Simulation summary

Task: estimate the B1WC result for Be3ZnTeS3 (space group R3m).
Answer: alloy formation enthalpy from the P-43m parent compounds Be3ZnTe4 and Be3ZnS4 76.16 meV/atom

Task: estimate the LDA result for Be3STe3Zn (space group No. 160) (remark: doubtful: it includes the strain energy of another functional's geometry).
Answer: alloy formation enthalpy from the P-43m parent compounds Be3ZnTe4 and Be3ZnS4 59.19 meV/atom